Calculations on IrPt2PdSi4 [Pm] (-0.8% uniaxial strain along [001]) with PBEsol yield a volume per atom of 14.6 Å³ per atom.